Calculated properties

1. Y4AlSe3 (space group Pm-3m): DFT-r2SCAN ε′(633 nm) -0.68, imaginary relative permittivity (2nk) at 633 nm 7.8
2. MoSc₃C₃ (space group Cmcm): DFT-r2SCAN ε′(633 nm) 4.1, imaginary relative permittivity (2nk) at 633 nm 14